DFT results

α-cristobalite SiO₂(101) with 4.9 single Si-OH groups per nm², reaction O-InMe2* + NH3 → O-InMe(NH2)* + CH4 (co-reactant's ligand exchange; following O-H* + InMe3 → O-InMe2* + CH4; the grafted In is bonded to one O and one OH of the surface), 1.63 nm² cell
functional: ωB97M-V//r2SCAN+rVV10 with a CCSD(T) cluster correction
remark: not checked against measurements
adsorption energy before reaction (negative if bound): -0.84 eV
reaction energy (from the separated reactants to the separated products): -0.59 eV
reaction energy (from the separated reactants to the adsorbed products, before desorption): -0.75 eV
desorption energy of the gaseous product: 0.17 eV